First-principles data

ZrO₂(-111) (monoclinic, clean surface), one impact of a neutral 25 eV Ar atom, incident along the normal, aimed at a point 0.1 Å from the highest Zr atom, on a line that passes 1.71 Å from O at the top and 0.10 Å from Zr 0.9 Å below the top, slab at 0 K
functional: RPBE on r2SCAN geometries
remark: not checked against measurements; one trajectory, not a mean; too near zero to tell its sign
net energy change of the relaxed slab plus any departed species at rest, relative to the pristine slab and the free projectile: -0.14 eV

Mo(110) with 0.5 ML O in threefold hollows, (2×1), one impact of a neutral 35 eV Ar atom, incident along the normal, aimed at a point 0.1 Å from the highest atom, which is O, on a line that passes 0.10 Å from O 1.1 Å above the top and 1.65 Å from Mo at the top, slab at 0 K
functional: RPBE on r2SCAN geometries
remark: not checked against measurements; one trajectory, not a mean
net energy change of the relaxed slab plus any departed species at rest, relative to the pristine slab and the free projectile: 3.19 eV